DFT results

- OsLaH6 (R-3m, rhombohedral), with the lattice vectors of ThOsH6: HSE (remark: doubtful: the result may have an error that comes from the set-up or the analysis) highest spin magnetic moment among all atomic sites 0.438 Bohr magnetons
- SnMnNa2I6 (R3, rhombohedral): PBEsol+SOC highest spin magnetic moment among all atomic sites 4.290 Bohr magnetons, max. abs. orbital moment on a single atom 0.030 Bohr magnetons
- CoSr2BaSi2O8 (P-3m1, trigonal): r²SCAN highest spin magnetic moment among all atomic sites 2.673 Bohr magnetons
- MoN2F4 (P-1, triclinic), external pressure of 4 GPa: rVV10 highest spin magnetic moment among all atomic sites 1.210 Bohr magnetons
- La6IrO12 (R-3), +2.4% uniaxial strain along [0001]: GGA-PBEsol highest spin magnetic moment among all atomic sites 1.298 Bohr magnetons, elastic strain energy 4.079 meV atom⁻¹, uniaxial stress σ (positive in tension) 3.380 GPa
- AuIrSc4 (P4/mmm, tetragonal): r²SCAN (remark: doubtful: a missing or small moment may come from starting with too little spin, or none) highest spin magnetic moment among all atomic sites 0.000 Bohr magnetons
- AuFeF6 (R-3, rhombohedral): HSE highest spin magnetic moment among all atomic sites 4.190 Bohr magnetons
- BiOsBa2O6 (R-3, rhombohedral), under uniaxial strain of +1.5% in the [1-100] direction, other dimensions fixed: SOGGA (remark: not the ground state) highest spin magnetic moment among all atomic sites 1.977 Bohr magnetons, elastic strain energy 1.668 meV atom⁻¹, uniaxial stress σ (positive in tension) 2.838 GPa
- InVF3 (Pm-3m, cubic), under biaxial strain of -3% in the (111) plane: WC highest spin magnetic moment among all atomic sites 2.138 Bohr magnetons, elastic strain energy 3.326 meV atom⁻¹, mean in-plane stress (negative in compression) -1.501 GPa
- MgMn3STe3 (C2): PBEsol+SOC highest spin magnetic moment among all atomic sites 4.065 Bohr magnetons, max. abs. orbital moment on a single atom 0.034 Bohr magnetons
- CrGeF6 (R-3, rhombohedral): PBEsol+SOC highest spin magnetic moment among all atomic sites 3.509 Bohr magnetons, max. abs. orbital moment on a single atom 0.037 Bohr magnetons
- CuZnSn2O6 (R3): TASK highest spin magnetic moment among all atomic sites 0.684 Bohr magnetons